| Formula | Symmetry | Case | Method | Remark | Result |
|---|---|---|---|---|---|
| MgLa2Au3Ga4 | P-4m2 | neutral Mg interstitial, 30-atom cell | r²SCAN+SOC | - | near-Fermi-level density of states (DOS, window half-width ≈ 0.4 eV) 0.395 states/eV per atom |
| Na₂O₄RbSb | #121 | (100) slab, 11.9 Å film | HSE12s | - | calculated minimum direct energy gap 4.488 eV |
| AlInTe₃ | #9 | substitutional Cd impurity at the Al site, 1 in 6 | r²SCAN+D3(BJ)-ATM | - | net spin magnetisation per cell 0.930 μB; largest atomic spin magnetic moment 0.234 μB |
| HfNTi₄ | #2 | neutral Hf on the Ti site (14-fold site), 36-atom cell | DFT-PBEsol | - | near-Fermi-level density of states (DOS, window half-width ≈ 0.4 eV) 0.927 states/eV per atom |
| Ag₂CdS₃SeSn | #8 | - | DFT-PBEsol | - | calculated energy of the lowest unoccupied state relative to the highest occupied state 0.000 eV |
| TiCr2 | Fd-3m | Rh substituting for Ti, 1 in 8 | r²SCAN+rVV10 | - | energy of substitution 0.61 eV |
| Fe4CoPt2Ni | P4mm | (110) surface, 7.5 Å film | DFT-PBEsol | - | γ_surf 2.57 J/m² |
| Al₂Pd | #225 | substitutional Ti impurity at the Al site, 1 in 32 | MS1 | doubtful | near-Fermi-level density of states (DOS, window half-width ≈ 0.4 eV) 0.378 states/eV per atom |